HSE06 hybrid DFT gives a Ni atom occupying a Nb lattice site in ferroelectric LiNbO3 (#161) (remark: a further charge may be stable; the carriers may be the host's own; a charge may not be stable; this method missed its lab check) a most positive thermodynamically stable charge state of 3 e.

CCSD(T)//ωB97X-D3(BJ) predicts that the gas-phase dissociative electron attachment e⁻ + InMe(NHtBu) → InMe⁻ + NHtBu (remark: not checked against measurements) has an E_th (thermochemical, 0 K) of 1.25 eV.